Computed values

crystal & functional & energy above hull [meV/atom] & cohesive energy [eV/atom] & density [g/cm³] \\
\hline
majindeite (Mg2Mo3O8) & r²SCAN & 59 & 5.68 & 5.21 \\